First-principles data

According to r²SCAN, W3Be4B4 [Immm, No. 71] has an incompressibility of 267 GPa.
At the r2SCANh level, Na4TiO4 (sodium orthotitanate) [P-1, No. 2] shows an atomic volume of 14 Å3/atom.
According to r²SCAN, Ba2Y2S5 [P21/m, No. 11] has a theoretical density of 4.06 g cm⁻³, an energy above the lowest-energy combination of other phases of 57 meV/atom and an energy of cohesion of 5.43 eV/atom.
At the r²SCAN level, LiMnTe2 [P-3m1, No. 164] shows a maximum atomic magnetic moment μ_max of 4.15 μB, a net magnetization of 0.49 T, an absolute DOS spin polarization at E_F of 99 % and an energy of the lowest non-ferromagnetic order relative to the ferromagnetic state of 39 meV per magnetic atom.
According to r²SCAN, Au2RuO3 [P-31m] has an atomic volume of 14 Å3/atom.
At the r2SCAN+U level, Li8Mn3Ge4O15 [Cm, No. 8] (remark: the magnetic order is undecided) shows a total magnetic moment per atom of 0.2 μ_B/atom.
At the r²SCAN level, Li2ZnS2 [P3m1, No. 156] (no spin) shows an atomic volume of 17 Å3/atom.
At the r2SCAN+DMFT at 600 K, paramagnetic level, Mg3VO4 [P2/c, No. 13] (double counting: following, bands: r2scan, kelvin: 600) shows a largest long-lived local moment along one axis in paramagnetic DMFT of 2.91 μB and a largest single-axis instantaneous local moment from dynamical mean-field theory of 2.98 μB.
At the r²SCAN level, PON (phosphorus oxynitride) [P1, No. 1] shows an ε_elec from r2SCAN of 2.87.
According to HSE06, BaOs2O6 [P-31m] has an enthalpy of formation of -1.5 eV/atom.
According to r2SCAN+U, Na2Co(CO3)2 [R-3, No. 148] has a maximum atomic magnetic moment μ_max of 2.64 μB, a net magnetization of 0.00 T and an energy of the lowest non-ferromagnetic order relative to the ferromagnetic state of -5 meV per magnetic atom.
According to r2SCAN+rVV10, Ge2Si3Se5 [P21, No. 4] has a theoretical density of 3.97 g cm⁻³, an energy above the lowest-energy combination of other phases of 59 meV/atom and an energy of cohesion of 3.93 eV/atom.
At the r²SCAN level, the (210) surface of Mg3ZnS4 [P-43m] shows a specific surface energy of 0.9 J/m2.
At the r2SCAN+rVV10 level, Mn2Rh2S5 [Cmcm] shows a maximum atomic magnetic moment μ_max of 4.22 μB, a net magnetization of 0.00 T and an energy of the lowest non-ferromagnetic order relative to the ferromagnetic state of -59 meV per magnetic atom.
At the r²SCAN level, Al7C [R-3, No. 148] shows an atomic volume of 15 Å3/atom.
At the r²SCAN level, a (010) slab of LaRuH6 [P2/c, No. 13] shows an electron work function of 3.5 eV.
At the r2SCAN+U level, CuHgO2 [I41/a, No. 88] shows a theoretical density of 9.56 g cm⁻³ and an energy above the lowest-energy combination of other phases of 41 meV/atom.
At the r²SCAN level, SiF4 (silicon tetrafluoride) [I-43m, No. 217] shows a total magnetic moment per atom of 0.0 μ_B/atom.
According to r2SCAN+rVV10, Au5Ge2As3 [P1] has an atomic volume of 20 Å3/atom.
At the PET-MAD, harmonic, on a structure that the potential relaxed and DFT didn't level, Mg3SbP [P63cm, No. 185] shows a frequency of the softest zone-centre optic mode with a machine-learning interatomic potential (negative when imaginary) of 47 cm^-1, a highest Γ-point phonon frequency without LO-TO splitting (machine-learning potential) of 448 cm^-1, a MLIP-predicted frequency of the softest cell-doubling mode (negative for an unstable mode) of 31 cm^-1, a frequency of the most unstable phonon mode with a machine-learned interatomic potential (negative, or 0 if all modes are stable) of 0 cm^-1, a highest phonon wavenumber calculated with a machine-learning force field of 448 cm^-1 and an average phonon frequency from a machine-learning interatomic potential of 198 cm^-1.
At the DFT (r2SCAN+U) level, Li2MgIn2VO6 [C2/m, No. 12] (start: r²SCAN+U) shows a r²SCAN+U bandgap before the G₀W₀ correction of 0.45 eV.
According to r²SCAN, Cu5Si2S [P42/m] has an enthalpy of formation of 0.1 eV/atom.
According to r²SCAN, L12 CrPt3 [Pm-3m] (remark: the magnetic order is undecided) has a total magnetic moment per atom of 0.0 μ_B/atom. Measurements on it find a saturation moment per atom of 0.545 μB (Cu3Au type, 0 K, ordered state).
At the r2SCAN+rVV10 level, Pd2HfTaSe6 [P-3m1, No. 164] shows an enthalpy of formation of -0.7 eV/atom.